Simulation summary

Q: What does MEAM (force field) give for Cu3Au-type Pt3V?
A: The B_0 is 284 GPa.

Q: What does MACE-MPA-0 (machine-learned potential) give for orthorhombic Co2Cr (Pnma, no. 62) (on the lattice of CrRh2)?
A: The B_0 is 41 GPa.

Task: estimate the PET-OMat-S (machine-learned potential) result for rhombohedral FeKF6 (R-3, no. 148).
Answer: B_0 18 GPa

Task: estimate the PET-OMAD-S (machine-learned potential) result for Ti3ZrIn2C2 (P-3m1).
Answer: B_0 122 GPa